Calculated properties

r²SCAN predicts that Al1 Ga3 O6 (space group P-1) has a density of 5.42 g/cm³, an energy above competing phases of 3 meV/atom and a cohesive energy of 5.30 eV/atom.
r²SCAN predicts that rock-salt YN (space group Fm-3m) has a density of 5.82 g/cm³, an energy above competing phases of -335 meV/atom and a cohesive energy of 6.42 eV/atom. Experimentally, it has a density of 5.89 g/cm³ (X-ray density) and a cohesive energy of 1197 kJ/mol (heats of formation).
r²SCAN predicts that Rh3 Te8 (space group R-3) has a density of 8.02 g/cm³, an energy above competing phases of -10 meV/atom, a cohesive energy of 3.53 eV/atom and a states at Fermi level of 0.29 per eV per atom.
r2SCAN+rVV10 predicts that Ca2BeAsP (space group C2/m) has a density of 3.12 g/cm³, an energy above competing phases of 0 meV/atom and a cohesive energy of 4.13 eV/atom.
r²SCAN predicts that magnesium zirconium trioxide (space group R-3) has a density of 4.68 g/cm³, an energy above competing phases of 70 meV/atom and a cohesive energy of 6.55 eV/atom.
HSE06 gives Er2 O4 Sr1 (space group Pnma) a density of 8.11 g/cm³ and an energy above competing phases of -5 meV/atom.
r2SCAN+rVV10 predicts that Ag3 Ba1 Te3 (space group Immm) has a density of 6.69 g/cm³, an energy above competing phases of 77 meV/atom, a cohesive energy of 3.35 eV/atom and a states at Fermi level of 0.47 per eV per atom.
rev-vdW-DF2 predicts that tantalum triselenide (space group P2_1/m) has a density of 7.95 g/cm³, an energy above competing phases of -47 meV/atom and a states at Fermi level of 0.17 per eV per atom.
r2SCANh predicts that Mg16 P16 Pt1 Sr7 (space group Cm) has a density of 3.05 g/cm³ and an energy above competing phases of 86 meV/atom.
GGA-PBEsol predicts that Zr2GeAsTe2 (space group P-4m2) has a density of 7.62 g/cm³, an energy above competing phases of 6 meV/atom and a states at Fermi level of 0.27 per eV per atom.
r²SCAN predicts that Cr1 Te5 (space group P2/m) has a density of 6.34 g/cm³, an energy above competing phases of 64 meV/atom, a cohesive energy of 2.60 eV/atom and a states at Fermi level of 0.24 per eV per atom.
r²SCAN predicts that minium (trilead tetraoxide) has a density of 8.64 g/cm³, an energy above competing phases of -25 meV/atom and a cohesive energy of 3.97 eV/atom. Measurements on it find a density of 9.1 g/cm³ (minium, given as specific gravity) and a cohesive energy of 3.3927 eV per atom (tetragonal, 0 K).
r2SCAN+rVV10 gives Al1 Bi1 Cd2 O6 (space group R3) a density of 7.52 g/cm³, an energy above competing phases of 11 meV/atom and a cohesive energy of 4.33 eV/atom.
r²SCAN predicts that B2 Hf3 (space group P4/mbm) has a density of 12.72 g/cm³, an energy above competing phases of 160 meV/atom, a cohesive energy of 6.78 eV/atom and a states at Fermi level of 0.89 per eV per atom.
r²SCAN gives Co1 Mn3 Sc2 (space group Cmcm) a density of 5.54 g/cm³, an energy above competing phases of 33 meV/atom, a cohesive energy of 3.90 eV/atom and a states at Fermi level of 0.65 per eV per atom.
r²SCAN predicts that Bi1 O2 Sc2 (space group I4/mmm) has a density of 6.42 g/cm³, an energy above competing phases of 22 meV/atom, a cohesive energy of 5.98 eV/atom and a states at Fermi level of 0.11 per eV per atom.
r2SCAN+U gives double perovskite strontium iron molybdenum oxide (space group I4/m) a density of 5.71 g/cm³ and a states at Fermi level of 0.10 per eV per atom. When Sr2FeMoO6 (I4/m) is measured, the density is 5714 kg/m³, or 5.714 g/cm³ (tetragonal double perovskite).
r²SCAN predicts that Cu2 F5 Li1 (space group C2/c) has a density of 4.40 g/cm³, an energy above competing phases of 52 meV/atom and a cohesive energy of 3.84 eV/atom.
r²SCAN gives Hf6C5N (space group C2/m) a density of 12.83 g/cm³, a cohesive energy of 8.02 eV/atom and a states at Fermi level of 0.137 per eV per atom.
r²SCAN gives KGaGeS4 (space group P21) a density of 2.72 g/cm³, an energy above competing phases of -11 meV/atom and a cohesive energy of 3.67 eV/atom.
r²SCAN gives Ag3 Au3 Li1 (space group Cmmm) a density of 13.03 g/cm³, an energy above competing phases of 9 meV/atom, a cohesive energy of 3.13 eV/atom and a states at Fermi level of 0.25 per eV per atom.
r²SCAN gives Cs2 Mo9 Te10 (space group R-3) a density of 6.43 g/cm³, an energy above competing phases of -1 meV/atom, a cohesive energy of 4.09 eV/atom and a states at Fermi level of 0.21 per eV per atom.
r²SCAN predicts that Cu2 In1 Zr1 (space group Fm-3m) has a density of 8.49 g/cm³, an energy above competing phases of -27 meV/atom, a cohesive energy of 4.25 eV/atom and a states at Fermi level of 0.32 per eV per atom.
r2SCAN+rVV10 gives N4 Ta1 Zr4 (space group I4/m) a density of 8.64 g/cm³, an energy above competing phases of 74 meV/atom, a cohesive energy of 7.45 eV/atom and a states at Fermi level of 0.28 per eV per atom.